First-principles data

SrRhSi2 [Cmcm, no. 63] was studied in r2SCAN, where its density ρ equals 5.24 g/cm³, its energy relative to the most stable decomposition products equals 53 meV per atom, its atomization energy per atom equals 4.86 eV per atom and its Fermi-level density of states equals 0.41 per eV per atom.

YbNiC2 [Amm2, no. 38] was studied in r2SCAN, where its density ρ equals 8.91 g/cm³, its energy relative to the most stable decomposition products equals -94 meV per atom, its atomization energy per atom equals 5.84 eV per atom and its Fermi-level density of states equals 1.19 per eV per atom.